1. WS2, doped with 10^20.5 cm⁻³ Nb, grown at 1100 °C with anion share 0.88: HSE06 with charged-cell correction acceptor level 0.177 eV
2. 10^19 cm⁻³ Li-doped CuGaSe$_{2}$ from growth at 400 °C, Cu share 1 and anion share 1: VASP (PBEsol with hybrid band edges) acceptor level 0.0408 eV, log10 of the compensating charge per cm³ 19.02, supersaturation -0.359 eV
3. Al-doped 4H-SiC (10^20.35 cm⁻³) grown at 2000 °C with an anion share of 1: HSE06 with charged-cell correction acceptor level 0.213 eV
4. CuScO2, doped with 10^20.2 cm⁻³ Mg, grown at 1100 °C with anion share 0.7 and copper share 0.5: HSE06 with PBEsol spin-orbit and vibrational shifts acceptor level 0.256 eV